We ran hybrid DFT (HSE06) on the complex formed by a B atom occupying a Ga lattice site and a Fe atom occupying a Ga lattice site in GaN (charge +1, spin 3, about C1 symmetry, nucleus: Ga with 4 N at 1.95 to 1.96 Å, 3.23 Å from the atom with the most spin) (remark: a state with opposed spins is lower; not HSE06's ground state) and found that its ⁶⁹Ga nuclear quadrupole coupling eQV_zz/h is -2.73 MHz, its electric field gradient asymmetry parameter is 0.23, its atomic spin population (Voronoi partitioning) is 0.010 electrons, its PAW-sphere s spin population of the atom is 0.002 electrons, its l = 1 component of the spin population in the atom's PAW sphere is 0.005 electrons and its N_d↑ − N_d↓ in the atom's PAW sphere is 0.004 electrons.